{"formula": "Mn5Pd6Al", "sg": "Immm, orthorhombic", "xc": "DFT-r2SCAN", "first-neighbor distance r(Pd–Al) [Å]": 2.63, "first-neighbor distance r(Mn–Pd) [Å]": 2.67}
{"formula": "Mn2PtSb6", "sg": "P-31m, trigonal", "xc": "DFT-r2SCAN", "first-neighbor distance r(Mn–Sb) [Å]": 2.67, "first-neighbor distance r(Pt–Sb) [Å]": 2.72}
{"formula": "C3H10BaNO9P3", "sg": "P-1", "xc": "r2SCAN+rVV10", "first-neighbor distance r(O–H) [Å]": 1.01, "first-neighbor distance r(N–H) [Å]": 1.03, "first-neighbor distance r(C–H) [Å]": 1.09, "first-neighbor distance r(P–O) [Å]": 1.49, "first-neighbor distance r(Ba–O) [Å]": 2.68}
{"formula": "Li3GdI2Br4", "sg": "C2, monoclinic", "xc": "r2SCAN+rVV10", "first-neighbor distance r(Li–Br) [Å]": 2.66, "first-neighbor distance r(Gd–Br) [Å]": 2.84, "first-neighbor distance r(Li–I) [Å]": 2.94}
{"formula": "Sr3Ag2In3", "sg": "Cmcm, orthorhombic", "xc": "DFT-r2SCAN", "first-neighbor distance r(Ag–In) [Å]": 2.86, "first-neighbor distance r(Sr–Ag) [Å]": 3.36, "first-neighbor distance r(Sr–In) [Å]": 3.39}
{"formula": "MoRhPd4", "sg": "P2/m", "xc": "DFT-r2SCAN", "first-neighbor distance r(Mo–Pd) [Å]": 2.69, "first-neighbor distance r(Rh–Pd) [Å]": 2.72}
{"formula": "La6CmO12", "sg": "R-3, rhombohedral", "xc": "DFT-r2SCAN", "shortest Cm–O bond length [Å]": 2.10, "first-neighbor distance r(La–O) [Å]": 2.35}
{"formula": "Y2Mg2In", "sg": "Cmmm, orthorhombic", "xc": "DFT-r2SCAN", "smallest magnesium–magnesium separation d_min [Å]": 2.89, "first-neighbor distance r(Mg–In) [Å]": 3.06, "first-neighbor distance r(Y–Mg) [Å]": 3.32}